Simulation summary

* second transition state in the aqueous cleavage of the Si-O bond of Si(CH2Cl)(CH3)2-OSiH3 (a cluster model of a silylated oxide or low-k film) by HF2⁻, 3 further explicit waters, etchant at 1 mol/L, associative path; at this point: Si-O breaks and H transfer: ωB97M-V/SMD//B3LYP-D4 bond order (Wiberg) of the Si–O linkage to the departing fragment 0.37, charge of the central Si in Knizia's intrinsic atomic orbital scheme 1.55 e, IAO charge on the leaving O -0.93 e
* second intermediate in the aqueous cleavage of the Si-O bond of SiF3-OSn(OH)3 (a cluster model of a silicate of Sn) by F⁻, 3 further explicit waters, etchant at 1 mol/L, associative path; at this point: adduct: ωB97M-V/SMD//B3LYP-D4 bond order (Wiberg) of the Si–O linkage to the departing fragment 0.66, charge of the central Si in Knizia's intrinsic atomic orbital scheme 2.06 e, IAO charge on the leaving O -0.87 e
* second intermediate in the aqueous cleavage of the Si-O bond of Si(NH2)2(OH)-OSiH3 (a cluster model of silicon oxynitride) by water (helped by NH3), 3 further explicit waters, etchant at 1 mol/L, associative path; at this point: adduct: ωB97M-V/SMD//B3LYP-D4 bond order (Wiberg) of the Si–O linkage to the departing fragment 0.64, charge of the central Si in Knizia's intrinsic atomic orbital scheme 1.81 e, IAO charge on the leaving O -1.03 e
* intermediate in the aqueous cleavage of the Si-O bond of Si(OSiH3)2(O⁻)-OSiH3 (a cluster model of SiO2 in an alkali) by HF, 3 further explicit waters, etchant at 1 mol/L, associative path; at this point: adduct: ωB97M-V/SMD//B3LYP-D4 bond order (Wiberg) of the Si–O linkage to the departing fragment 0.52, charge of the central Si in Knizia's intrinsic atomic orbital scheme 1.90 e, IAO charge on the leaving O -1.01 e, Wiberg bond index of the newly formed Si–F bond 0.47
* third intermediate in the aqueous cleavage of the Si-O bond of Si(OH)3-OGa(OH)2(H2O) (a cluster model of a silicate of Ga) by HF with H3O⁺, 3 further explicit waters, etchant at 1 mol/L, its parts already together, associative path; at this point: adduct: ωB97M-V/SMD//B3LYP-D4 bond order (Wiberg) of the Si–O linkage to the departing fragment 0.60
* second transition state in the aqueous cleavage of the Si-O bond of Si(OSiH3)(OH)F-OSiH3 (a cluster model of SiO2) by HF with H3PO4, 3 further explicit waters, etchant at 1 mol/L, its parts already together, associative path; at this point: H transfer: ωB97M-V/SMD//B3LYP-D4 bond order (Wiberg) of the Si–O linkage to the departing fragment 0.46, charge of the central Si in Knizia's intrinsic atomic orbital scheme 1.97 e, IAO charge on the leaving O -0.90 e
* first intermediate in the aqueous cleavage of the Si-O bond of Si(OH)F2-OSi(OH)3 (a cluster model of SiO2) by HO2⁻ (keeping its O-O bond), 3 further explicit waters, etchant at 1 mol/L, associative path; at this point: adduct: ωB97M-V/SMD//B3LYP-D4 bond order (Wiberg) of the Si–O linkage to the departing fragment 0.66, charge of the central Si in Knizia's intrinsic atomic orbital scheme 1.96 e, IAO charge on the leaving O -1.03 e
* the first intermediate in the aqueous cleavage of the Si-O bond of Si(OSiH3)2F-OSiH3 (a cluster model of SiO2) by acid hydrolysis with H3O⁺, 3 further explicit waters, etchant at 1 mol/L, associative path; at this point: adduct: ωB97M-V/SMD//B3LYP-D4 bond order (Wiberg) of the Si–O linkage to the departing fragment 0.72, charge of the central Si in Knizia's intrinsic atomic orbital scheme 1.92 e, IAO charge on the leaving O -1.01 e